Calculated properties

## monoclinic HfTi4Os (C2/m, #12)
r²SCAN results
average QTAIM charge of Hf: 0.61 e
average QTAIM charge of Ti: 0.62 e
average QTAIM charge of Os: -3.09 e

## monoclinic Na2BiInO4 (P2/m, #10)
r²SCAN results
average QTAIM charge of Na: 0.87 e
average QTAIM charge of Bi: 1.80 e
average QTAIM charge of In: 1.87 e
average QTAIM charge of O: -1.35 e

## trigonal NbW3Fe8 (P3m1, #156)
r²SCAN results
average QTAIM charge of Nb: 1.04 e
average QTAIM charge of W: 0.12 e
average QTAIM charge of Fe: -0.17 e

## tetragonal Y2MgSn (P4/mmm, #123)
r²SCAN results
average QTAIM charge of Y: 1.11 e
average QTAIM charge of Mg: 0.19 e
average QTAIM charge of Sn: -2.41 e

## Cs2AgNbS4 (Fddd)
r2SCAN+rVV10 results
average QTAIM charge of Cs: 0.83 e
average QTAIM charge of Ag: 0.29 e
average QTAIM charge of Nb: 1.88 e
average QTAIM charge of S: -0.96 e

## trigonal BiCoPdO6 (P-31c, #163)
r2SCAN+U results
average QTAIM charge of Bi: 2.51 e
average QTAIM charge of Co: 1.58 e
average QTAIM charge of Pd: 1.59 e
average QTAIM charge of O: -0.94 e

## orthorhombic LiMnP3O9 (P212121, #19)
r2SCAN+U results
average QTAIM charge of Li: 0.92 e
average QTAIM charge of Mn: 1.63 e
average QTAIM charge of P: 3.88 e
average QTAIM charge of O: -1.58 e

## orthorhombic HfZr2FeRh2Al3 (Amm2, #38)
r²SCAN results
average QTAIM charge of Hf: 1.56 e
average QTAIM charge of Zr: 1.53 e
average QTAIM charge of Fe: -2.69 e
average QTAIM charge of Rh: -2.51 e
average QTAIM charge of Al: 1.03 e

## orthorhombic SrYGe3 (Cmcm, #63)
r²SCAN results
average QTAIM charge of Sr: 1.38 e
average QTAIM charge of Y: 1.61 e
average QTAIM charge of Ge: -1.00 e

## monoclinic NbVIr2Sn2 (Pm, #6)
r²SCAN results
average QTAIM charge of Nb: 1.40 e
average QTAIM charge of V: 1.24 e
average QTAIM charge of Ir: -1.76 e
average QTAIM charge of Sn: 0.44 e

## tetragonal K2CaCdAs2 (P-4m2, #115)
r2SCAN+rVV10 results
average QTAIM charge of K: 0.76 e
average QTAIM charge of Ca: 1.35 e
average QTAIM charge of Cd: 0.22 e
average QTAIM charge of As: -1.54 e

## monoclinic La6PdSe5 (C2/m, #12)
r2SCAN+rVV10 results
average QTAIM charge of La: 1.55 e
average QTAIM charge of Pd: -1.82 e
average QTAIM charge of Se: -1.49 e

## orthorhombic LaY2Mg3Ir2Pd (Amm2, #38)
r²SCAN results
average QTAIM charge of La: 1.28 e
average QTAIM charge of Y: 1.62 e
average QTAIM charge of Mg: 1.40 e
average QTAIM charge of Ir: -2.80 e
average QTAIM charge of Pd: -3.11 e

## tetragonal Ca2MgRh5Si2 (P4/mbm, #127)
r²SCAN results
average QTAIM charge of Ca: 1.35 e
average QTAIM charge of Mg: 1.55 e
average QTAIM charge of Rh: -1.20 e
average QTAIM charge of Si: 0.87 e

## C9H6N12S4Zn4 (R3m)
r2SCAN+rVV10 results
average QTAIM charge of Zn: 1.22 e
average QTAIM charge of C: 0.90 e
average QTAIM charge of N: -1.13 e
average QTAIM charge of H: 0.16 e
average QTAIM charge of S: -0.10 e

## tetragonal La2YAg2 (P4/mbm, #127)
r²SCAN results
average QTAIM charge of La: 1.14 e
average QTAIM charge of Y: 0.78 e
average QTAIM charge of Ag: -1.53 e

## HfZrBiAs (P63mc)
r²SCAN results
average QTAIM charge of Hf: 1.57 e
average QTAIM charge of Zr: 1.50 e
average QTAIM charge of Bi: -1.23 e
average QTAIM charge of As: -1.85 e

## Ag2InSe3 (Fdd2)
r2SCAN+rVV10 results
average QTAIM charge of Ag: 0.35 e
average QTAIM charge of In: 1.12 e
average QTAIM charge of Se: -0.61 e

## GaAlSe3 (Cc)
r2SCAN+rVV10 results
average QTAIM charge of Ga: 1.07 e
average QTAIM charge of Al: 2.21 e
average QTAIM charge of Se: -1.09 e

## tetragonal La2W2N5 (P4/mmm, #123)
r²SCAN results
average QTAIM charge of La: 1.90 e
average QTAIM charge of W: 2.07 e
average QTAIM charge of N: -1.59 e

## orthorhombic Y5ScAu6 (Immm, #71)
r²SCAN results
average QTAIM charge of Y: 1.73 e
average QTAIM charge of Sc: 1.65 e
average QTAIM charge of Au: -1.72 e

## tetragonal Ag2NiVSe4 (P-42m, #111)
r2SCAN+rVV10 results
average QTAIM charge of Ag: 0.29 e
average QTAIM charge of Ni: 0.40 e
average QTAIM charge of V: 1.35 e
average QTAIM charge of Se: -0.58 e

## tetragonal Ca2RhAg (P4/mmm, #123)
r²SCAN results
average QTAIM charge of Ca: 1.30 e
average QTAIM charge of Rh: -1.55 e
average QTAIM charge of Ag: -1.06 e

## C12H24B2F8Na5NdO21 (R32)
r2SCAN+rVV10 results
average QTAIM charge of F: -0.87 e

## Sr2Ni15Zn2 (R-3m)
r²SCAN results
average QTAIM charge of Sr: 1.30 e
average QTAIM charge of Ni: -0.21 e
average QTAIM charge of Zn: 0.31 e

## monoclinic Sr4AgIn (C2/c, #15)
r²SCAN results
average QTAIM charge of Sr: 1.13 e
average QTAIM charge of Ag: -1.85 e
average QTAIM charge of In: -2.67 e

## orthorhombic Li2CdCl4 (Imma, #74)
r²SCAN results
average QTAIM charge of Li: 0.91 e
average QTAIM charge of Cd: 1.23 e
average QTAIM charge of Cl: -0.76 e

## BaZnO2 (Cmcm)
r²SCAN results
average QTAIM charge of Ba: 1.53 e
average QTAIM charge of Zn: 1.21 e
average QTAIM charge of O: -1.37 e

## monoclinic Ba6IrAg3 (P21/c, #14)
r²SCAN results
average QTAIM charge of Ba: 1.02 e
average QTAIM charge of Ir: -2.03 e
average QTAIM charge of Ag: -1.36 e

## orthorhombic NiAl (Pmmn, #59)
r²SCAN results
average QTAIM charge of Ni: -1.84 e
average QTAIM charge of Al: 1.84 e

## lanarkite-type Pb2MoO5
r²SCAN results
average QTAIM charge of Pb: 1.43 e
average QTAIM charge of Mo: 2.68 e
average QTAIM charge of O: -1.11 e

## monoclinic Ca2PdSnO6 (P21/c, #14)
r²SCAN results
average QTAIM charge of Ca: 1.60 e
average QTAIM charge of Pd: 1.52 e
average QTAIM charge of Sn: 2.54 e
average QTAIM charge of O: -1.21 e